We ran a mean-field microkinetic model on RPBE//rev-vdW-DF2 (worse than guessing on published processes) on thermal ALD of Ru on Ru(0001) from Ru(Me-amd)2(CO)2, then HI, then H2 (doses: 10 Pa for 2 s then 100 Pa for 10 s then 100 Pa for 10 s, with 5 s purges, Me-amd: N,N'-dimethylacetamidinate) (remark: this model missed its lab check; the model has no sink for the precursor's carbon, so any that stays limits growth; no growth of Ru; that may be false, as this functional puts deposition too far uphill) and found that its net Ru deposition per ALD cycle at 100 °C is 0.00 atoms/nm², its net Ru deposition per ALD cycle at 200 °C is 0.00 atoms/nm², its net Ru deposition per ALD cycle at 300 °C is 0.00 atoms/nm² and its net Ru deposition per ALD cycle at 400 °C is 0.00 atoms/nm².